Calculated properties

crystal & case & functional & remark & result \\
\hline
a single Nb adatom at a B step (with a triangular microfacet) of Rh(111) & - & RPBE & the same calculation in r2SCAN+rVV10 missed its lab check on metal adatoms; the adatom is metastable, as it's lower once it enters or rearranges the surface & adatom adsorption energy at the lower step edge, referenced to the isolated atom (negative if bound) -7.074 eV \\
non-crystalline In–Ga–Zn oxide with [In]:[Ga]:[Zn] = 5:1:6 & Zn atom (bonded to 4 O at 1.94 to 1.99 Å) (the higher in coupling of 2 such), defect-free, melt-quenched sample 7 & LAK on r2SCAN geometries & such values missed their lab check; a learned potential made the glass & ⁶⁷Zn quadrupolar coupling constant C_Q 20.8 MHz \\